Simulation summary

formula  space group  theory  result
Ag₂Ba₂TeSF₂  P4mm, tetragonal  r²SCAN+SOC  r2SCAN gap with the coupling 1.64 eV
AgNiZr  P4/nmm, tetragonal  r2SCAN  volume 16.6 Å³ per atom
Rh₂CaB₂  I4/mmm, tetragonal  r2SCAN  field gradient Vzz (B) 1.11 ×10²¹ V/m²; field gradient's asymmetry (B) 0.00; quadrupole coupling size (B) 1.09 MHz; highest NQR line (B) 0.546 MHz
Cu2HfTeSe2  C2/m  r2SCAN  mean Bader basin volume (Cu) 14.4 Å³; mean Bader basin volume (Hf) 13.9 Å³; mean Bader basin volume (Te) 32.3 Å³; mean Bader basin volume (Se) 31.9 Å³